Calculated properties

dinickel germanide (space group P6_3/mmc) was studied in PET-OMat-S (machine-learned potential), where its lowest optical phonon at the zone centre (negative if imaginary) equals 91.49 cm⁻¹.

Within r²SCAN+rVV10, In2ZrBr6 (space group P-3m1) is found to have a lowest optical phonon at the zone centre (negative if imaginary) of -29.90 cm⁻¹.

Within r²SCAN, AuPAs (space group P3m1) is found to have a lowest optical phonon at the zone centre (negative if imaginary) of 119.7 cm⁻¹.

Within r²SCAN, La6Sb3Se2S (space group C2/m) (+3% uniaxial strain along [010]) is found to have a lowest optical phonon at the zone centre (negative if imaginary) of 53.04 cm⁻¹.

Within r²SCAN, MnNiO2 (space group Cmmm) (remark: doubtful) is found to have a lowest optical phonon at the zone centre (negative if imaginary) of 138.9 cm⁻¹.

Within r²SCAN+D3(BJ), Ga4TeSeS2 (space group Cm) (-1% biaxial strain in the (100) plane) is found to have a lowest optical phonon at the zone centre (negative if imaginary) of 60.26 cm⁻¹.

sulvanite-type copper vanadium telluride was studied in GGA-PBEsol, where its lowest optical phonon at the zone centre (negative if imaginary) equals 61.37 cm⁻¹, its mean lattice thermal conductivity at 300 K equals 6.150 W/(m K) and its mean lattice thermal conductivity at 300 K with a single isotope of each element equals 6.276 W/(m K).

YGaCO (space group R-3m) (on the lattice of YAlCO) was studied in GGA-PBEsol, where its lowest optical phonon at the zone centre (negative if imaginary) equals 87.98 cm⁻¹.

TaRu3Ge2 (space group P4/mmm) (+1.6% uniaxial strain along [001]) was studied in HSE, where its lowest optical phonon at the zone centre (negative if imaginary) equals 51.00 cm⁻¹.

Within GGA-PBEsol, Sc3GeSe2 (space group Immm) (-1.5% uniaxial strain along [100]) is found to have a lowest optical phonon at the zone centre (negative if imaginary) of 102.4 cm⁻¹.

LaAu5F8 (space group I-4m2) (on the lattice of LaAg5F8) was studied in PET-MAD-S 1.6 (machine-learned potential), where its lowest optical phonon at the zone centre (negative if imaginary) equals -130.7 cm⁻¹.

Hf2TiS6 (space group P-3m1) was studied in rVV10, where its lowest optical phonon at the zone centre (negative if imaginary) equals -81.86 cm⁻¹.

Nb3Co2Cu (space group P-3m1) (+2% uniaxial strain along [11-20]) was studied in r²SCAN, where its lowest optical phonon at the zone centre (negative if imaginary) equals 107.2 cm⁻¹.

Rb2PdO2 (space group Immm) was studied in r²SCAN, where its lowest optical phonon at the zone centre (negative if imaginary) equals 66.52 cm⁻¹, its mean lattice thermal conductivity at 300 K equals 5.692 W/(m K) and its mean lattice thermal conductivity at 300 K with a single isotope of each element equals 5.770 W/(m K).

sodium sulfhydrate (space group P2_1/m) was studied in PET-OMat-S (machine-learned potential), where its lowest optical phonon at the zone centre (negative if imaginary) equals 77.95 cm⁻¹.

FeSi2 (space group Fm-3m) (+2.4% biaxial strain in the (001) plane) was studied in GGA-PBEsol, where its lowest optical phonon at the zone centre (negative if imaginary) equals 287.4 cm⁻¹.